Calculated properties

According to r²SCAN ΔSCF, C-type scandium oxide (atom: Sc with 6 O at 2.08 to 2.16 Å) (remark: such values missed their lab check) has a core-level Sc 2p binding-energy shift (relative to the mean over Sc's sites in the perfect crystal) of -0.02 eV. According to RPBE, an ordered alloy formed by replacing 1 out of every 8 Al atoms with C in aluminum nitride [P6₃mc] (WZ structure, P3m1 Al₇CN₈ cell, charge state q = 0, tension ∥ [0001], other σ_ij = 0) (remark: not checked against measurements; the pure host may fail in another way; earlier instabilities weren't tested) has a change in the ideal tensile strength from the pure host's of -40.5 %. At the r²SCAN + T-matrix and Boltzmann transport level, substitutional Ti (TiSi) in silicon (neutral charge state, defect density 1×10²⁰ cm⁻³) (remark: this method missed its lab check) shows a mean phonon-defect scattering rate from the mass change alone (1 THz) of 0.014 ns⁻¹, a mean phonon-defect scattering rate from the mass change alone (1.5 THz) of 0.077 ns⁻¹, a mean phonon-defect scattering rate from the mass change alone (2 THz) of 0.29 ns⁻¹, a mean phonon-defect scattering rate from the mass change alone (3 THz) of 3.2 ns⁻¹, a mean phonon-defect scattering rate from the mass change alone (4 THz) of 21 ns⁻¹ and a mean phonon-defect scattering rate from the mass change alone (6 THz) of 15 ns⁻¹. According to r²SCAN ΔSCF on r²SCAN+rVV10 geometries, a C atom (bonded to 3 H and O) of intact adsorbed MeOH on p(2×2) asymmetric-dimer phase of clean Si₀.₅Ge₀.₅(100) (0.82 nm⁻² coverage) (remark: not checked against measurements; one random arrangement of the alloy; less sure, as electrons probably drifted into a level that the hole pulls down) has a core-level C 1s binding-energy shift (relative to C bonded to 3 H and O in gaseous MeOH) of -0.42 eV and a final-state (screening) part of the C 1s shift (relative to C bonded to 3 H and O in gaseous MeOH) of -2.45 eV.